N dangling bond (backed by two Si and one Ga) near the interface of Si3N4 on the polar faces of Al0.25Ga0.75N, 1.1 Å into the amorphous Si3N4 from interface 1, the metal face, (0001), of Al0.25Ga0.75N against Si3N4, total charge 0, reaction: N-H + H′2 → N-H′ + HH′
functional: r2SCAN+rVV10
remark: one path at one site in one model; an end point may not be fully relaxed; the path dips below its start; not checked against measurements
IS energy vs. isolated neutral passivated site + H2(g): 1.83 eV

Si₂O≡Si• defect at the SiO2/Si0.75Ge0.25(001) interface, Si0.75Ge0.25 pseudomorphic to Si, 0.7 Å into the Si0.75Ge0.25 from interface 2, total charge 0, reaction: Si-H + H′2 → Si-H′ + HH′
functional: DFT-HSE06
remark: one path at one site in one model; this method missed its lab check
IS energy vs. isolated neutral passivated site + H2(g): 0.79 eV
energy of the transition state with respect to a lone neutral passivated site and a free H2 molecule: 2.24 eV

an N dangling bond (backed by two Si) near the interface of Si3N4 on the polar faces of GaN, 2.4 Å into the amorphous Si3N4 from interface 2, the N face, (000-1), of GaN against Si3N4, total charge 0, reaction: N-H + H′2 → N-H′ + HH′
functional: DFT-HSE06
remark: one path at one site in one model; an end point may not be fully relaxed; the path dips below its start; not checked against measurements
IS energy vs. isolated neutral passivated site + H2(g): 0.43 eV

near-interface Si dangling bond with two C and one N back-bonds at nitrided SiO₂ on 4H-SiC(112̄0), 0.6 Å into the 4H-SiC from interface 1, total charge 0, reaction: Si-H + H′2 → Si-H′ + HH′
functional: HISS
remark: one path at one site in one model; an end point may not be fully relaxed; the path dips below its start; the same calculation in HSE06 missed its lab check
IS energy vs. isolated neutral passivated site + H2(g): 0.45 eV